DFT (LDA) gives HfTi3Si2Ge2 (space group Pm) (at 3 GPa) a N(E) within ~0.2 eV of EF of 0.274 states/eV per atom.
PET-OMAD-S (machine-learned potential) predicts that PtNiSi2 (space group Pmc2_1) (at 15 GPa) (remark: without LO-TO splitting) has an ω_max(Γ) of 448 cm^-1.